AM05 gives B$_{5}$P$_{3}$As$_{2}$ in No. 160 (+1.5% [0001] uniaxial strain) a computed lowest direct band-gap energy E$_{dir}$ of 2.599 eV.

HSE06@PBE gives calcium iodide in No. 58 (uniaxial strain ∥ [010]: +1.6%, transverse dimensions constant) a computed lowest direct band-gap energy E$_{dir}$ of 4.632 eV.

HSE06+D3(BJ)-ATM predicts that SnTiSr$_{2}$O$_{6}$ in No. 123 (P = 2 GPa) has a computed lowest direct band-gap energy E$_{dir}$ of 3.913 eV.

rSCAN gives GeSn$_{3}$O$_{8}$ in No. 47 a computed lowest direct band-gap energy E$_{dir}$ of 1.102 eV.

GGA-PBEsol gives NbTaAg$_{2}$O$_{6}$ in No. 146 (+3% biaxial strain in (0001), no Poisson relaxation) (remark: doubtful) a computed lowest direct band-gap energy E$_{dir}$ of 2.150 eV.

When MgO (Fm-3m) is measured, the band gap is 7.83 eV. HSE03 predicts that magnesium oxide has a computed lowest direct band-gap energy E$_{dir}$ of 6.159 eV.

HSEsol predicts that SnSi$_{7}$C$_{8}$ in No. 156 ((0001) plane strained biaxially by -2.4%) has a computed lowest direct band-gap energy E$_{dir}$ of 2.967 eV.

HSE predicts that CdHgSSe in P3m1 (-0.8% uniaxial strain along [0001]) has a computed lowest direct band-gap energy E$_{dir}$ of 0.512 eV.

Experimentally, unstrained ZnS (zinc blende, F-43m) has a band gap of 3.68 eV (direct, bulk). r²SCAN predicts that zinc-blende ZnS in F-43m (+1% biaxial strain in the (001) plane) has a computed lowest direct band-gap energy E$_{dir}$ of 2.653 eV.

LDA predicts that SnSi2 in Cm has a computed lowest direct band-gap energy E$_{dir}$ of 0.668 eV.

HSE06@PBE gives a free-standing 2D crystal of Pb$_{5}$CdO$_{6}$ (uniaxially strained in-plane by +1%, normal to a shortest lattice vector, remaining dimensions unchanged) a computed lowest direct band-gap energy E$_{dir}$ of 3.274 eV.

PBE0@PBE gives KNbO3 in Pm-3m a computed lowest direct band-gap energy E$_{dir}$ of 4.702 eV.